Simulation summary

formula & space group & theory & theoretical direct band gap [eV] \\
\hline
SiN2 & Pa-3, No. 205 & WC & 5.709 \\